First-principles data

Task: estimate the TPSS result for tetragonal TaTiAl (space group P4/nmm, #129) (lattice fixed to that of MgTiTa).
Answer: computed bandgap 0.00 eV

Q: What does TPSS give for tetragonal RuWTi4 (space group P4/mmm, #123)?
A: The computed bandgap is 0.00 eV.

Q: What does hybrid DFT (HSE06) give for hexagonal AlCuHf (space group P-6m2, #187)?
A: The computed bandgap is 0.00 eV.

Task: estimate the vdW-DF-cx result for rhombohedral HfSeH2 (space group R3m, #160).
Answer: computed bandgap 0.42 eV

Q: What does DFT (PBEsol) give for tetragonal InSc2CuN (space group P4/mmm, #123)?
A: The computed bandgap is 0.00 eV.

Task: estimate the hybrid DFT (HSE06) result for Tl2BaSn2Te4 (space group C2/m) (+3% uniaxial strain along [010]).
Answer: computed bandgap 0.88 eV

Q: What does DFT (r2SCAN) give for trigonal Zn2SrF6 (space group P-31m, #162) (+2% uniaxial deformation along [1-100])?
A: The computed bandgap is 5.35 eV.

Q: What does hybrid DFT (HSE06) give for Ti2AgAl3 (space group Cmmm) (+1.5% biaxial strain in the (010) plane, other dimensions held)?
A: The computed bandgap is 0.00 eV.